crystal & space group & case & theory & remark & result \\
\hline
RbCuFCl2 & I4/mcm & - & rMS-RPBEl & - & average DOS within approximately ±0.4 eV of the Fermi level 0.213 states/eV per atom \\
TaW3Se7Te & P3m1, no. 156 & neutral missing W atom (VW) (site 3 of 3), 48 atoms per supercell & r2SCAN+rVV10 & - & average DOS within approximately ±0.4 eV of the Fermi level 0.429 states/eV per atom \\
Ti-Ta-W compound TiTa6W & Pm-3, no. 200 & Zr on the W site (ZrW), 1/4 substitution & r2SCAN & - & average DOS within approximately ±0.4 eV of the Fermi level 0.931 states/eV per atom \\
Mn-Au-Al compound Mn2Au3Al & P4mm, no. 99 & - & WC & - & average DOS within approximately ±0.4 eV of the Fermi level 0.503 states/eV per atom; spin polarization ratio near the Fermi energy -38.84 %; largest atomic spin magnetic moment 4.142 Bohr magnetons \\
Co6Al5Ge (cobalt aluminum germanide) & Cmmm, no. 65 & Cu on the Co site (CuCo) (14-fold site), 16.7% Cu-doped & PBEsol & - & average DOS within approximately ±0.4 eV of the Fermi level 0.549 states/eV per atom; spin polarization ratio near the Fermi energy 7.01 %; net spin magnetization integrated over the cell 1.299 Bohr magnetons; largest atomic spin magnetic moment 0.445 Bohr magnetons \\
Au-Ag-In compound AuAg6In2 & C2/m, no. 12 & - & LDA & - & average DOS within approximately ±0.4 eV of the Fermi level 0.269 states/eV per atom \\
Ca2Pd4SnSi3 (calcium palladium tin silicide) & P-4m2, no. 115 & - & r2SCAN & - & average DOS within approximately ±0.4 eV of the Fermi level 0.442 states/eV per atom \\
La-Ag-Ga-Al compound La2Ag3GaAl4 & P-4m2, no. 115 & - & HSE06 & - & average DOS within approximately ±0.4 eV of the Fermi level 0.388 states/eV per atom \\
Rh-Sn compound Rh4Sn5 & Fmmm, no. 69 & neutral missing Rh atom (VRh) (site 3 of 3), 36 atoms per supercell & HSE06 & - & average DOS within approximately ±0.4 eV of the Fermi level 0.307 states/eV per atom \\
Ta4CoAl & P4/mcc & neutral Co-on-Al antisite, 24-atom cell & HSE06 & - & average DOS within approximately ±0.4 eV of the Fermi level 0.637 states/eV per atom \\
Ce-Pd-In compound CePd2In & P6_3/mmc, no. 194 & Ag on the In site (AgIn), 1/8 substitution & PBEsol & - & average DOS within approximately ±0.4 eV of the Fermi level 2.526 states/eV per atom; spin polarization ratio near the Fermi energy 41.38 %; net spin magnetization integrated over the cell 4.361 Bohr magnetons; largest atomic spin magnetic moment 0.484 Bohr magnetons \\
Y-Au-Zn compound Y4Au3Zn & P4/mmm, no. 123 & Sn on the Zn site (SnZn), 1/4 substitution & HSE06 & - & average DOS within approximately ±0.4 eV of the Fermi level 0.485 states/eV per atom \\
Nb3Mo3Al2C4 (niobium molybdenum aluminum carbide) & P3m1, no. 156 & neutral missing C atom (VC) (site 4 of 4), 48 atoms per supercell & HSE06 & - & average DOS within approximately ±0.4 eV of the Fermi level 0.384 states/eV per atom \\
SnSi7 (tin silicide) & P2_1/m, no. 11 & - & r2SCAN+SOC & - & average DOS within approximately ±0.4 eV of the Fermi level 0.111 states/eV per atom \\
Mn3Si & Fm-3m & Ni substituting for Si, 1 in 8 & PBEsol & doubtful & average DOS within approximately ±0.4 eV of the Fermi level 1.029 states/eV per atom; spin polarization ratio near the Fermi energy 63.64 %; net spin magnetization integrated over the cell 5.059 Bohr magnetons; largest atomic spin magnetic moment 2.257 Bohr magnetons \\
Ti4Co7Ge6 (titanium cobalt germanide) & Im-3m, no. 229 & vanadium on the Ge site, 1/12 substitution & HSE12s & - & average DOS within approximately ±0.4 eV of the Fermi level 0.318 states/eV per atom \\
Mg-In-Sn compound Mg9In2Sn & P4/mmm, no. 123 & - & LDA & - & average DOS within approximately ±0.4 eV of the Fermi level 0.364 states/eV per atom \\
Sc-Pt-Au compound ScPtAu & I4mm, no. 107 & Ti on the Sc site (TiSc), 11.1% Ti-doped & PBEsol & - & average DOS within approximately ±0.4 eV of the Fermi level 0.471 states/eV per atom \\
Mo-Al-Cu compound MoAlCu4 & C2, no. 5 & - & HSE06 & - & average DOS within approximately ±0.4 eV of the Fermi level 0.329 states/eV per atom; spin polarization ratio near the Fermi energy -26.64 %; largest atomic spin magnetic moment 0.757 Bohr magnetons \\
PtCoO2 (platinum cobalt oxide) & R-3m, no. 166 & Mn on the Co site (MnCo), 1/7 substitution & r2SCAN & - & average DOS within approximately ±0.4 eV of the Fermi level 0.264 states/eV per atom; spin polarization ratio near the Fermi energy 32.89 %; net spin magnetization integrated over the cell 3.875 Bohr magnetons \\
trinickel boride & Cmcm, no. 63 & Co on the Ni site (CoNi) (14-fold site), 1/18 substitution & PBEsol & - & average DOS within approximately ±0.4 eV of the Fermi level 0.910 states/eV per atom; spin polarization ratio near the Fermi energy -7.52 %; net spin magnetization integrated over the cell 0.948 Bohr magnetons; largest atomic spin magnetic moment 0.847 Bohr magnetons \\
Nb-Ru-Al compound NbRu2Al & Fm-3m, no. 225 & Bi on the Nb site (BiNb), 1/8 substitution & r2SCAN+SOC & - & average DOS within approximately ±0.4 eV of the Fermi level 0.068 states/eV per atom \\
Ti3Cr3Si2 (titanium chromium silicide) & R32, no. 155 & - & PBEsol & - & average DOS within approximately ±0.4 eV of the Fermi level 1.176 states/eV per atom; energy of mixing ΔE_mix (reference states: Ti3Si and Cr3Si, both in space group Pm-3n) 36.77 meV per atom \\
Mn-Co-Pd-Ni compound Mn2CoPd3Ni9 & Cm, no. 8 & - & PBEsol & - & average DOS within approximately ±0.4 eV of the Fermi level 1.434 states/eV per atom; spin polarization ratio near the Fermi energy -29.91 %; largest atomic spin magnetic moment 2.870 Bohr magnetons; energy of mixing ΔE_mix (reference states: CoPdNi3 and MnPdNi3, both in space group R3m) -10.94 meV per atom \\